Simulation summary

PBEsol predicts that Zn4InHg3Al4 (I4mm) (remark: doubtful) has a density of states within about 0.4 eV of the Fermi level of 0.319 states/eV per atom.
LDA gives GeSi₉C₂ (Pmm2, no. 25) (+2.4% uniaxial strain along [100], other dimensions held) a density of states within about 0.4 eV of the Fermi level of 0.064 states/eV per atom.